polar orthorhombic (Pca21) HfO2 with La on 12.5% of the cation sites and compensating vacancies on 3.12% of the O sites, clamped to the polar phase's (111) plane at 0% biaxial strain, in its own lowest orientation, one quasi-random Hf28La4O62 cell by r²SCAN+rVV10 => effective coordination number around La 7.4, average bond length of La 2.441 Å, effective coordination number around Hf 6.4, average bond length of Hf 2.125 Å, effective coordination number around O 3.2, average bond length of O 2.138 Å
P42/nmc-phase ZrO2 with 6.25% La and 6.25% Sc cation substitution, compensated by vacancies on 3.12% of the O sites, stress-free, Zr28La2Sc2O62 SQS supercell, one configuration by r²SCAN+rVV10 (remark: the tetragonal cell is distorted, and is tetragonal only on average) => effective coordination number around La 7.1, average bond length of La 2.447 Å, effective coordination number around Zr 6.7, average bond length of Zr 2.152 Å, effective coordination number around Sc 6.3, average bond length of Sc 2.135 Å
La-doped antipolar orthorhombic Pbca HfO2 with 6.25% La on the cation sites and 1.56% charge-compensating O vacancies on the O sites, Hf30La2O63 SQS supercell, one configuration, matched to the polar phase's (001) plane at -1% biaxial strain, own lowest-energy orientation by r²SCAN+rVV10 => effective coordination number around La 6.5, average bond length of La 2.380 Å, effective coordination number around Hf 6.7, average bond length of Hf 2.127 Å, effective coordination number around O 3.4, average bond length of O 2.131 Å